First-principles data

We ran PBEsol on La₂Fe₄AsPN₂ in Amm2 (ferromagnetic) (remark: doubtful) and found that its largest spin moment on one atom is 0.319 μB.

We ran r2SCAN on MoRuIrO6 in P-3m1 (at 6 GPa) and found that its density of states within about 0.4 eV of the Fermi level is 0.264 states/eV per atom, its spin polarisation near the Fermi level is -8.24 % and its largest spin moment on one atom is 1.770 μB.

When CsRb₃Gd₄S₈ in R3̄m is calculated with r2SCAN, the net magnetic moment is 1.75 μB/atom.

We ran HSE12 on MgSc₂O in R3̄m and found that its bulk modulus is 84 GPa.